First-principles data

Formula; Space group; Case; Functional; Remark; Result
chromium silicon tritelluride (CrSiTe3); R-3; 2D slab, 2L; LDA; -; IP 5.24 eV
SnSi3; R3m; Bi replacing Si (Bi_Si) (next to 4 Si), doped with 16.7% bismuth; GGA-PBE; doubtful; "total spin magnetic moment of the cell 0.234 μ_B; largest single-site spin moment (m_max) 0.100 μ_B"
Si5CGe4; R3m; Bi replacing Si (Bi_Si) (site 2 of 5), sublattice concentration 1/15; GGA-PBEsol; -; "lattice constant a 3.812 Å; c-axis length 46.68 Å; average of the 4 shortest interatomic distances from the doping site 2.661 Å; change in average atomic volume 3.193 %"
TiCoSi; P31m; neutral missing Si atom (v_Si) (next to 3 Co and 6 Ti), supercell size: 27 atoms; r²SCAN; -; "mean radial displacement of the defect's first coordination shell (positive outward) -0.115 Å; largest displacement magnitude among host-lattice atoms 0.226 Å"